Calculated properties

DFT (r2SCAN) predicts that an O atom (bonded to 2 In and 2 Zn; 3.71 Å from the defect) at an O vacancy holding one H (charge -1; as H on metal; the missing O was bonded to 1 In, 1 Ga and 1 Zn; nearest metals Zn at 1.6 Å, In at 2.0 Å, Ga at 2.5 Å, Zn at 3.1 Å and Zn at 3.5 Å) in amorphous InGaZnO₄ generated with a cooling rate of 270 K/ps (remark: such values missed their lab check; a learned potential made the glass; it may ionize in a larger cell; metals trap two of the electrons, and in HSE06 such forms are almost never as stable as charge +1; includes a lasting rearrangement of the glass) has a quadrupole coupling C_Q of ¹⁷O of -2.65 MHz and a field-gradient asymmetry η of 0.81.